crystal  symmetry  case  functional  substitutional energy [eV]
TaCoNiSi3  No. 160  substitutional aluminum impurity at the silicon site (Al_{Si}) (next to 3 Co and 1 Ni), 1 in every 12 substituted  r²SCAN+SOC  0.50